DFT results

| Crystal | Space group | Method | Longitudinal speed of sound in a polycrystal [km/s] | Transverse speed of sound in a polycrystal [km/s] | Elastic Debye temperature [K] |
|---|---|---|---|---|---|
| MgCd$_5$Ir$_4$Ag$_2$ | I4/mmm, No. 139 | PBEsol | 3.908 | 1.804 | 237.6 |